DFT results

| formula | functional | remark | result | experiment |
|---|---|---|---|---|
| Au(111) on HfO2(111) (baddeleyite structure) | r2SCAN+rVV10 with HSE06 band edges | - | n-type SBH 2.39 eV | Au on HfO2: Schottky barrier for electrons 3.7 eV (film, internal photoemission) |
| chalcopyrite magnesium germanium arsenide (100)/cubic aluminum arsenide (100) interface, lattice match 2 | r2SCAN+rVV10 | - | closest approach of atoms across the junction 2.44 Å | - |
| F-43m ZnSe(110) on P21/m HfS3(001) | r2SCAN+rVV10 | - | work per unit area to separate the interface into two free surfaces 0.21 J/m2; d_min (film–substrate) 3.42 Å; interfacial dipole energy 0.10 eV | - |
| cubic MgAu(100)/orthorhombic barium bromide (100) | r2SCAN+rVV10 with HSE06 band edges | this method failed a lab check: a barrier's change between two metals on one substrate | n-type SBH 2.21 eV; p-type SBH 2.99 eV | - |
| TiSi on Si(111), with segregated Ag | r2SCAN with HSE06 band edges | this method failed its lab check | n-type SBH 0.47 eV; p-type SBH 0.65 eV | - |
| hexagonal LaCu2(10-11)/1T'-MoTe2(001) interface | r2SCAN+rVV10 | - | work per unit area to separate the interface into two free surfaces 1.20 J/m2; d_min (film–substrate) 2.64 Å; Φ(LaCu2) − Φ(MoTe2) -1.61 eV | - |
| tetragonal Y2BiO2(101)/tetragonal potassium tetrachloropalladate(II) (100) | r2SCAN+rVV10 with HSE06 band edges | this method failed a lab check: a barrier's change between two metals on one substrate | n-type SBH 0.83 eV; p-type SBH 2.22 eV | - |
| tetragonal titanium trialuminide (112)/monoclinic niobium pentoxide (100) interface | r2SCAN+rVV10 | - | d_min (film–substrate) 1.84 Å; interfacial dipole energy -0.73 eV | - |